compound	theory	remark	shortest distance to an F atom at the transition state of the lowest-barrier hop [Å]	saddle-point height over the outermost atom of the clean surface, lowest-energy hopping path [Å]	Hirshfeld spin moment (absolute value) of the diffusing adatom at the top of the lowest hopping barrier [Bohr magnetons]
adsorbed Pb monomer on fully F-capped Si(111) (one F per topmost Si)	r2SCAN+rVV10	an idealized termination	2.50	1.00	0.00